First-principles data

Within r2SCAN, a FeMgCuLaO6(010) slab (Pc, no. 7) (terminated by O over O and La) is found to have a surface energy of 1.2 J m-2. A Ti-site vacancy in TiSi2O6 (C2/c, no. 15) was studied in r2SCAN with HSE06 band edges (remark: further charges may be stable), where its (2−/4−) charge transition level above the VBM equals 3.72 eV and its (2−/4−) charge transition level below the CBM equals 1.49 eV. A random alloy of Zn0.875Cu0.125O (P6_3mc, no. 186) was studied in r2SCAN, where its average magnitude of the local Cu spin moment (atomic spheres) equals 0.64 μ_B. F on O's site in alpha-Ga4GeO8 (C2/m) (site 4i at 0.16 0 0.22, in the growth that favours it most) was studied in r2SCAN with HSE06 band edges, where its defect formation energy ΔHD,q (q = +1, EF = EV) equals -2.56 eV, its defect formation energy ΔHD,q (q = 0, EF = EV) equals 1.65 eV and its defect formation energy ΔHD,q (q = -1, EF = EV) equals 6.48 eV.